According to r2SCAN on HSE06 geometries, a silicon–vacancy defect pair (Si_B–v_N) in h-boron nitride (P6_3/mmc) (at the measured lattice, charge +1, spin 1/2, about C2 symmetry, nucleus: N with 3 B at 1.41 to 1.45 Å, 1.41 Å from the atom with the most spin, mean of 2 alike) (remark: in a test radical the isotropic part was over 25% off the all-electron value) has an isotropic ¹⁴N hfcc of 14.5 MHz and a dipolar hyperfine coupling T of ¹⁴N (A∥ = A_iso + 2T) of 2.56 MHz.

At the r2SCAN on HSE06 geometries level, Ag on Al's site in wurtzite AlN (P63mc) (charge +1, spin 3/2, about C3v symmetry, nucleus: N with 4 Al at 1.88 to 1.89 Å, 4.78 Å from the atom with the most spin, mean of 3 alike) (remark: in a test radical the isotropic part was over 25% off the all-electron value) shows an isotropic ¹⁴N hfcc of 0.96 MHz and a dipolar hyperfine coupling T of ¹⁴N (A∥ = A_iso + 2T) of 0.58 MHz.

At the r2SCAN on HSE06 geometries level, Fe on Ga's site next to interstitial Li in wurtzite GaN (P63mc) (charge 0, spin 2, about Cs symmetry, nucleus: N with 1 Li at 1.89 Å, 3 Ga at 1.93 to 1.97 Å and 1 Fe at 2.15 Å, 2.15 Å from the atom with the most spin, mean of 2 alike) (remark: in a test radical the isotropic part was over 25% off the all-electron value) shows an isotropic ¹⁴N hfcc of 4.62 MHz and a dipolar hyperfine coupling T of ¹⁴N (A∥ = A_iso + 2T) of 0.76 MHz.